A Mg_Au center in cubic Au₃NbTe₄ [P4̄3m] (1 in every 12 substituted) was studied in PET-OMat-S (machine-learned potential), where its substitution energy equals -0.76 eV.
a (100)-oriented orthorhombic dicalcium plumbide surface [Pnma] (14.7 Å thick film) was studied in LDA, where its ionisation energy equals 2.82 eV.
a (001)-oriented monoclinic PbAl₂TiO₆ surface [C2/c] (11.1 Å thick film) was studied in HSE06, where its ionisation energy equals 6.94 eV.
Within PBEsol, Sn substituting for Pd in PdSe2 [Pa-3] (1 in 8) is found to have a substitution energy of 0.74 eV.